{"compound": "SbAsTe3", "space_group": "C2/m", "method": "r²SCAN+rVV10", "volume [Å³ per atom]": 31.4}
{"compound": "rhombohedral sodium strontium iodide (NaSrI3)", "space_group": "R-3, #148", "method": "r2SCAN meta-GGA", "volume [Å³ per atom]": 43.0}
{"compound": "monoclinic rhodium vanadium sulfide (RhVS4)", "space_group": "Pc, #7", "method": "r²SCAN+rVV10", "volume [Å³ per atom]": 18.1}
{"compound": "trigonal intermetallic MgCu2Ag", "space_group": "P3m1, #156", "method": "r2SCAN meta-GGA", "volume [Å³ per atom]": 15.1}
{"compound": "tetragonal protactinium manganese gallium germanide (PaMn2GaGe)", "space_group": "I4mm, #107", "method": "r2SCAN meta-GGA", "volume [Å³ per atom]": 17.8}
{"compound": "RbSrBi6", "space_group": "Fm-3m", "method": "r²SCAN+rVV10", "volume [Å³ per atom]": 32.1}
{"compound": "ZrMo2O6", "space_group": "P21/c", "method": "r²SCAN+rVV10", "volume [Å³ per atom]": 11.2}
{"compound": "Zn2TiTe4", "space_group": "Cm", "method": "r²SCAN+rVV10", "volume [Å³ per atom]": 27.7}
{"compound": "monoclinic Ge2O3", "space_group": "P21/c, #14", "method": "r²SCAN+U", "volume [Å³ per atom]": 12.1}
{"compound": "cubic barium cobalt iron oxide (Ba3Co3Fe2O12)", "space_group": "Ia-3d, #230", "method": "r²SCAN+U", "volume [Å³ per atom]": 13.7}
{"compound": "orthorhombic palladium titanium oxide (PdTiO4)", "space_group": "Pmn21, #31", "method": "r²SCANh", "volume [Å³ per atom]": 10.3}
{"compound": "cubic intermetallic TaV2Al", "space_group": "Fm-3m, #225", "method": "r2SCAN meta-GGA", "volume [Å³ per atom]": 15.4}